| Crystal | Theory | Remark | Maximum long-time d-shell magnetic moment in the paramagnetic phase [Bohr magnetons] | Highest instantaneous on-site magnetic moment of the d electrons [Bohr magnetons] |
|---|---|---|---|---|
| spinel MgV2O4 | PBEsol+DMFT | not the ground state | 1.912 | 2.136 |